monoclinic HfO2 (space group P21/c), W on Hf's site next to interstitial H, net spin 2 μB at charge +1 and 1 μB at charge 0, in a metastable form at charge +1 by r²SCAN (remark: the spin is unsure; this method missed its lab check) → transition level above valence band (+1/0) 2.51 eV, transition level below conduction band (+1/0) 2.07 eV
corundum (alumina), C_{Al}-Si_{Al} associate, global-minimum configuration found for each charge state by r²SCAN (remark: not checked against measurements) → transition level above valence band (+1/0) 3.95 eV, pressure coefficient of the transition level's height above the valence band (+1/0) 6 meV/GPa, pressure coefficient of the transition level's depth below the conduction band (+1/0) 43 meV/GPa